Computed values

compound	space group	functional	E_f [eV/atom]
TlMg7Be8S16	P-4, No. 81	r²SCANh	-1.3